A Zn atom (bonded to 5 O; to 4 O without the defect; 3.50 Å from the defect) at an O vacancy holding two H (charge 0; as two H on metals; the missing O was bonded to 1 In, 1 Ga and 2 Zn; nearest metals Ga at 1.9 Å, Zn at 2.1 Å, Zn at 3.1 Å, In at 3.3 Å and In at 3.4 Å) in amorphous InGaZnO4 (cooled at 270 K/ps) was studied in LAK on r2SCAN geometries (remark: such values missed their lab check; a learned potential made the glass; includes a lasting rearrangement of the glass), where its quadrupole coupling C_Q of ⁶⁷Zn equals -26.9 MHz.